DFT results

With HSE, we obtain for ordered Mg0.5Cd0.5HfO3 (Amm2) a calculated energy band gap of 4.91 eV.